Calculated properties

- rock-salt rubidium chloride: r2SCAN+D3(BJ) (remark: doubtful: it includes the strain energy of another functional's geometry) formation energy -2.28 eV atom⁻¹; vs measured: formation enthalpy -433 kJ/mol (298 K)
- magnesium metavanadate [C2/m]: DFT (PBEsol) formation energy -2.53 eV atom⁻¹; vs measured: formation enthalpy -2202 kJ/mol (298 K)
- Ta$_2$ScYO$_8$ [P2]: r2SCAN meta-GGA (remark: doubtful: it includes the strain energy of another functional's geometry) formation energy -3.50 eV atom⁻¹
- Ni$_6$Pd$_3$Co$_2$Mn [Pm]: PET-OMat-S (machine-learned potential) formation energy -0.01 eV atom⁻¹
- AlGa$_2$In$_2$As$_3$P$_2$ [Cm]: r2SCAN meta-GGA (remark: doubtful: it includes the strain energy of another functional's geometry) formation energy -0.46 eV atom⁻¹
- NbTaTi$_2$Si$_8$ [C222]: DFT (PBEsol) formation energy -0.65 eV atom⁻¹
- Pb$_2$SnSiCGe$_3$ [Amm2]: PET-OMat-S (machine-learned potential) formation energy 0.47 eV atom⁻¹
- Rb$_2$TeBr$_3$Cl$_3$ [Fmm2]: MACE-MPA-0 (machine-learned potential) formation energy -1.32 eV atom⁻¹